Calculated properties

Formula; Symmetry; System; Functional; Result
Sn7Ir5; #107; -; r2SCAN; cell volume per atom 19.9 Å³ per atom
AlAg2Ca; #62; -; r2SCAN, from the Fermi surface; average plasma frequency ωp 3.32 eV
Ba3GeO5; #140; -; r2SCAN0; cell volume per atom 17.1 Å³ per atom
SnDy3C; #221; (210) surface plane; r2SCAN; surface formation energy 1.42 J/m^2